Simulation summary

formula & symmetry & theory & remark & energy difference ΔE with respect to the P213 phase [meV atom⁻¹] \\
\hline
NiSi & Fm-3m & DFT-PBE & doubtful: it includes the strain energy of another functional's geometry & 414.6 \\
CsCl-type cobalt monosilicide & - & DFT (LDA) & doubtful: it includes the strain energy of another functional's geometry & 223.1 \\
beta-quartz silicon(IV) oxide & - & DFT-PBEsol & - & 4.46 \\
CsCl-type iron monosilicide & - & LAK & doubtful: it includes the strain energy of another functional's geometry & 15.03 \\
RuSi & P4/nmm & PET-OMAD-S (machine-learned potential) & - & 177.4 \\